Crystal; Space group; System; Functional; Remark; Result
amorphous Al2O3 on amorphous SiO2; -; "O atom (bonded to 3 Al at 1.73 to 1.91 Å; 2.2 Å from the defect's centre; 5.2 Å into the amorphous Al2O3 from the interface) at an O vacancy (charge 0; 4.4 Å into the amorphous Al2O3 from the interface) in a stack"; HSE06 hybrid DFT; "one small model of the interface; includes a wider rearrangement of the stack; atoms move off their sites"; net charge on O from ground-state IAO population analysis -0.89 e
gas-phase dissociative ionization e⁻ + PH2Ph → PH2⁺ + Ph + 2 e⁻; -; -; ωB97M-V//ωB97X-D3(BJ); not checked against measurements; Eth (thermochemical, 0 K) 13.22 eV
H-terminated Si(001)-(2×1) with nonrebonded SB steps; -; "reaction PH3(g) + H* → PH2* + H2(g) (exchange with a surface group; the two bonds swap partners) at a surface Si atom at a step's edge, A = 4.73 nm² per surface cell"; transition-state theory on r2SCAN+rVV10; not checked against measurements; "base-10 logarithm of the per-site rate (s⁻¹, per free site) of barrier crossing from the gas at 1 Torr and 400 °C -12.4; base-10 logarithm of the per-site rate (s⁻¹, per free site) of barrier crossing from the gas at 1 Torr and 600 °C -8.9; base-10 logarithm of the per-site rate (s⁻¹, per free site) of barrier crossing from the gas at 1 Torr and 800 °C -6.7; base-10 logarithm of the per-site rate (s⁻¹, per free site) of barrier crossing from the gas at 1 Torr and 1000 °C -5.1; common logarithm of the rate constant in s⁻¹ for the adsorbed reactant to cross the barrier at 400 °C -4.9"
clean (0001) facet of Ru; -; "isopropoxodimethylaluminium adsorbed on a full inhibitor layer of acetylacetone (enol) (bound by Hacac → C5H7O2* + ½ H2; 2.5 per nm²), less one molecule per cell,, A = 1.57 nm² per cell"; transition-state theory on optB88-vdW//r2SCAN+rVV10; "not checked against measurements; with estimated vibrations"; "Arrhenius activation energy of molecular desorption at 250 °C 1.64 eV; log10[k_des,mol (s⁻¹)] at 150 °C 0.1; log10[k_des,mol (s⁻¹)] at 250 °C 3.9; log10[k_des,mol (s⁻¹)] at 350 °C 6.4"
Pt2Si; I4/mmm; interstitial O; r2SCAN + defect scattering theory; "not checked against measurements; spin-orbit coupling would change it"; "direction-averaged residual resistivity per atomic percent in the dilute limit 15.0 μΩ cm per at.%; a-axis residual resistivity per atomic percent in the dilute limit 17.2 μΩ cm per at.%; c-axis residual resistivity per atomic percent in the dilute limit 10.8 μΩ cm per at.%"
hexagonal Hf5Si3; #193; r2SCAN-relaxed structure; LAK; -; "ρ₀λ product along a (constant mean free path approximation) 29.7 ×10⁻¹⁶ Ω m²; ρλ along the c axis at constant λ 16.4 ×10⁻¹⁶ Ω m²; ρλ (constant λ, from direction-averaged σ) 23.4 ×10⁻¹⁶ Ω m²"
zinc-blende Si0.5Ge0.5; #216; vacancy on the Si sublattice, an ordered alloy, charge -2, spin 1, about C3v symmetry, nucleus: Si with 4 Ge at 2.40 to 2.41 Å, 2.41 Å from the atom with the most spin, mean of 3 alike; DD-PBE0 on HSE06 geometries; the ground state is unsure; Voronoi atomic spin population ρ 0.030 electrons
hexagonal Nb5Ge3B; #193; r2SCAN-relaxed structure; r2SCAN + spin-orbit coupling; -; ⟨vF⟩ 3.92 ×10⁵ m/s
vacuum-separated HfO2 (011) slab containing 8 cation planes and constructed from the non-centrosymmetric orthorhombic structure (space group Pca2_1); -; polar c axis, Cl⁻ adsorption on the positive face and H⁺ adsorption on the negative face, 1 of each per 37 Å² surface cell; PBEsol on r2SCAN+rVV10 geometries; "not checked against measurements; sensitive to the arrangement of H"; vacuum-level shift on going from the negatively to the positively polarised face 2.54 eV
α-cristobalite SiO2(101) with 4.9 single silanols per nm²; -; Al atom (bonded to Cl, and to O of the surface) of intact adsorbed AlCl, coverage 0.61 per nm²; PBEsol ΔSCF on r2SCAN+rVV10 geometries; "not checked against measurements; at best metastable, as a reacted form is lower"; core-level Al 2p3/2 binding-energy shift (relative to Al bonded to Cl in gaseous aluminium monochloride) -1.98 eV
a-In–Ga–Zn–O with cation ratio In:Ga:Zn = 3:1:1; -; In atom (bonded to 5 O at 2.10 to 2.27 Å), defect-free quenched configuration #3; r2SCAN with semicore states; "such values missed their lab check, which had only other elements; a learned potential made the glass"; quadrupole coupling constant C_Q of ¹¹⁵In 210 MHz
interstitial O in amorphous In-Zn oxide (In:Zn = 2:1); -; at a site where it rests at charge 0 as a peroxide ion, with O bonded to In at 2.07 Å, In at 2.37 Å, and O bonded to Zn at 2.02 Å, In at 2.26 Å, In at 2.28 Å, Fermi level at the conduction band minimum, against ½O2; DD-PBE0; "a learned potential made the glass; not checked against measurements, and a related check on crystals missed; one site in one model"; energy of formation for charge state 0 1.04 eV
monoclinic ZrO2; P21/c; interstitial Zr, charge -1, spin 1/2, about C1 symmetry, nucleus: Zr with 6 O at 2.13 to 2.48 Å and 2 Zr at 2.63 to 2.67 Å, part of the defect, 2.67 Å from the atom with the most spin; PBEsol on HSE06 geometries; "hardly checked against measurements for such a metal; the orbital term is left out, and may be large; the isotropic part lacks core polarization"; anisotropic component (A∥ − A_iso)/2 of the ⁹¹Zr hyperfine tensor -23.9 MHz
Σ13 (320)[001] symmetric tilt grain boundary in rock-salt ZrN; -; -; RPBE; not checked against measurements; work of separation of the interface 1.65 J m⁻²
aqueous-phase GeF3-SiH3; -; reactant, before attack at the bond written as a dash; ωB97M-V/SMD//B3LYP-D4; -; "Ge-Si WBO (bond to leaving group) 0.89; IAO-derived charge of the germanium center 1.50 e; net atomic charge of the leaving Si from IAO population analysis 0.50 e; HOMO eigenvalue -11.655 eV; orbital energy of the possibly diffuse LUMO 0.528 eV"
Mg-substituted polar orthorhombic HfO2 with Mg on 3.12% of cation sites and 1.56% of the O sites vacant to compensate it; -; coherently strained (111) film, -3% biaxial, disorder represented by one Hf31MgO63 quasirandom cell, single ferroelectric domain, 1-axis long, 3-axis parallel to the fluorite-referenced polarization; DFT-LDA; not checked against measurements; "e33 -2.12 C/m2; e31 -0.82 C/m2; e32 -1.56 C/m2; e15 -0.07 C/m2; e24 0.76 C/m2"
the reaction Rh(acac)(cod)* + O* → Rh(CH3C(O)CHC(CH2)O)(cod)* + OH* on Rh(111); -; acac: acetylacetonate, cod: 1,5-cyclooctadiene; r2SCAN+rVV10//rev-vdW-DF2; "the same calculation in rev-vdW-DF2 missed its lab check; the slab's lower magnetic state isn't used"; activation energy relative to the separately adsorbed reactants 1.08 eV
Fe2P-type Pd2Si; -; -; RPBE; "not checked against measurements; the phonons aren't converged"; "electron-phonon coupling constant λ 0.369; a-axis transport EPC constant 0.400; transport electron-phonon coupling strength λtr for current along c 0.446; ω_log 8.23 meV"
Ni-doped Σ5 (310)[001] symmetric tilt grain boundary of bcc Mo; -; Γ = 1/0.78 atoms/nm²; r2SCAN meta-GGA; this method missed its lab check; segregation energy at the most stable site, relative to a substitutional site in bulk Mo (negative = favorable segregation) -0.75 eV
anatase TiO2; I41/amd; Y on Ti's site, charge +1, spin 1, about D2d symmetry, nucleus: O with 3 Ti at 1.92 to 1.99 Å, 2.68 Å from the atom with the most spin, mean of 8 alike; DD-PBE0 on HSE06 geometries; "a lower, rearranged state exists; the sign means little, as η is near 1"; ¹⁷O quadrupolar coupling constant CQ 1.12 MHz
a-In-Ga-O (In:Ga = 3:1) containing an H_i defect; -; charge: -1, H–In bonds: 1.87 Å and 2.03 Å, nearest O to H: 2.46 Å; r2SCAN meta-GGA; "a learned potential made the glass; this method's wavenumbers just missed their lab check"; "largest harmonic wavenumber of the hydrogen vibrations 1413 cm-1; QTAIM charge of H -0.46 e"
splitting of a free IrH(PF3)2 molecule into neutral Ir(PF3)2 and H fragments; -; -; PBE0-D3(BJ)//ωB97X-D3(BJ); not checked against measurements; bond dissociation energy at 0 K 3.14 eV
splitting of chemisorbed CH3O into adsorbed HCHO and a hydrogen adatom on Al-terminated θ-CuAl2(001); -; -; RPBE//rev-vdW-DF2; -; activation energy from the adsorbed reactant 1.70 eV
the gas-phase dissociation CuF(dmap)⁺ → Cu(dmap) + F⁺; -; dmap: 1-dimethylamino-2-propoxo; ωB97M-V//ωB97X-D3(BJ); "not checked against measurements; the double hybrid and the other functionals disagree; a ground state's spin is unsure; the ion is at best metastable"; dissociation energy at 0 K 13.30 eV
wurtzite ZnO; P63mc; P on O's site, charge 0, spin 1/2, about C1 symmetry; r2SCAN on HSE06 geometries; -; "total net spin on oxygen atoms 0.30 electrons; total net spin on phosphorus atoms 0.50 electrons; total net spin on zinc atoms 0.20 electrons"
V-doped 2H-WS2 (P63/mmc) with 4.17% of W sites substituted (7.7×10²⁰ cm⁻³); -; bulk layered material, ordered neutral dopants, lattice constants fixed at pristine r2SCAN+rVV10 values, SOC neglected; HSE06 on r2SCAN+rVV10 geometries; not checked against measurements; "VBM position above EF 0.440 eV; Fermi level position below the conduction band minimum 1.924 eV"
β-Si3N4; #176; substitutional Sb impurity at the N site, N site with 3 Si ligands, mean bond length 1.74 Å, net spin moment 0 μB when the charge is 0 and 1 μB when it is -1; r2SCAN meta-GGA; "it has rearranged away from the named sites; one charge is never the lowest (negative U)"; "ΔQ (0/-1) 2.51 amu^½ Å; maximum atomic displacement between charge states 0 and -1 0.28 Å"
hexagonal Zr5NiSb3; #193; r2SCAN-relaxed structure; LAK; -; "ρ₀λ product along a (constant mean free path approximation) 32.4 ×10⁻¹⁶ Ω m²; ρλ along the c axis at constant λ 10.1 ×10⁻¹⁶ Ω m²; ρλ (constant λ, from direction-averaged σ) 18.7 ×10⁻¹⁶ Ω m²"
two-atom system of uncharged B and Sc in free space; -; lowest-lying state found, measured from the free-atom dissociation limit; scalar-relativistic Hartree-Fock; not checked against measurements; "interatomic potential energy U(r) at r = 0.35 Å 719.2 eV; interatomic potential energy U(r) at r = 0.4 Å 517.3 eV; interatomic potential energy U(r) at r = 0.45 Å 385.5 eV; interatomic potential energy U(r) at r = 0.5 Å 295.3 eV; interatomic potential energy U(r) at r = 0.6 Å 179.7 eV; interatomic potential energy U(r) at r = 0.7 Å 108.0 eV"
hexagonal SiC; #186; one Pb atom replacing one Si atom at the (0001)-plane stacking fault SF(4,1), 4H, Zhdanov sequence towards the Si face, q = 0; r2SCAN (VASP); -; "lead Bader net charge at the nearest site to the fault plane 1.1 e; d_min(Pb–C) at the site closest to the fault plane 2.146 Å; Pb off-site displacement (site nearest the fault plane) 0.00 Å; Q_Bader(Pb), far from the fault 1.1 e; smallest lead–carbon separation well away from the fault 2.149 Å; Pb off-site displacement (far from the fault plane) 0.00 Å"
two-atom system of uncharged Cl and Te in free space; -; lowest electronic state found, classical scattering, repulsive part of the potential, vs. center-of-mass energy; scalar-relativistic LDA; not checked against measurements; "diffusion cross-section Q⁽¹⁾ at E = 100 eV 4.53 Å²; diffusion cross-section Q⁽¹⁾ at E = 300 eV 2.70 Å²; diffusion cross-section Q⁽¹⁾ at E = 1000 eV 1.37 Å²; diffusion cross-section Q⁽¹⁾ at E = 3000 eV 0.664 Å²"
amorphous Al2O3 surface with an OH density of 7.2 nm⁻²; -; reaction O-H* + AlMe3 → O-AlMe2* + CH4 (AlMe3 = trimethylaluminium), A = 1.11 nm² per cell; r2SCAN+rVV10; "one patch of a glass that a learned potential made; the slab has a lower form"; "dTS(H–C) of the bond formed in the reaction 1.40 Å; dTS(Al–O) of the bond formed in the reaction 3.12 Å; O–H separation at the saddle point for the bond that breaks 1.27 Å; Al–C separation at the saddle point for the bond that breaks 2.11 Å; lower bound on the imaginary frequency of the transition state 1044 cm-1; ZPE(TS) − ZPE(separated reactants) -0.01 eV"